{"compound": "rhombohedral Al₂PSb", "space_group": "R3m", "system": "under an applied pressure of 2 GPa", "method": "PBEsol", "theoretical band gap [eV]": 0.41}
{"compound": "cubic CoSi (cobalt monosilicide)", "space_group": "Fm3̄m", "method": "r2SCAN", "density of states within about 0.2 eV of the Fermi level [states/eV per atom]": 0.648, "mean Fermi velocity [10⁵ m/s]": 4.949, "energy relative to the P213 structure [meV/atom]": 792.4}
{"compound": "rhombohedral MgCdHf₂O₆", "space_group": "R3", "system": "+3.38% [0001]/[112̄0] shear strain", "method": "PET-OMAD-S (machine-learned potential)", "energy relative to the unstrained cell [meV/atom]": 2.156, "shear stress [GPa]": 1.679}
{"compound": "tetragonal Cu₂ZnSnS₄ (copper zinc tin sulphide)", "space_group": "I4̄2m", "method": "PBEsol", "energy relative to the I-4 structure [meV/atom]": 2.89}
{"compound": "marcasite ferrous disulfide", "system": "+0.8% [001] uniaxial strain", "method": "GW (G0W0@PBE)", "theoretical smallest direct gap [eV]": 1.078}
{"compound": "cubic Sr₂PbZrO₆", "space_group": "Fm3̄m", "method": "SevenNet-0+D3(BJ) (machine-learned potential)", "energy of formation [eV per atom]": -2.53}
{"compound": "PbCaSb4O12", "space_group": "P-31m", "method": "MACE-MPA-0 (machine-learned potential)", "bulk modulus [GPa]": 93}
{"compound": "hexagonal CrFeB₄", "space_group": "P6̄m2", "method": "PBEsol", "volume [Å³ per atom]": 7.7}